DFT results

According to TPSS, SnTiO3 (I4/m) (remark: doubtful: it includes the strain energy of another functional's geometry) has a formation energy from the elements of -2.36 eV atom⁻¹.
At the optB86b-vdW level, HfZr<sub>3</sub>Sn<sub>2</sub>As<sub>2</sub> (P3m1, #156) shows an average DOS within approximately ±0.2 eV of the Fermi level of 0.682 states/eV per atom.